At the r2SCAN meta-GGA level, tetragonal intermetallic PdCu3 (100) (I4/mmm) (slab thickness = 5.5 Å) (remark: doubtful: the k-mesh, or the interpolation on it, may be too coarse) shows a vacuum work function of 4.57 eV.